Compound  Symmetry  Case  Functional  Remark  Result
orthorhombic GeS  Pnma  sulfur-site chlorine (ClS)  the study of a defect in HSE06 (with r2SCAN+rVV10's lattice and size correction)  -  donor level below the CBM (HSE06) 0.26 eV; acceptor transition level of the defect above the valence band maximum (HSE06) 1.43 eV; min(ET − EV, EC − ET) for the deepest defect level in HSE06 0.26 eV
tetragonal ZnIn2SnSb4  I-42m  tin-site phosphorus (PSn)  a hydrogen-like model (on r2SCAN's band mass)  a hydrogen-like estimate  donor level below the CBM (HSE06) 0.00 eV; min(ET − EV, EC − ET) for the deepest defect level in HSE06 0.00 eV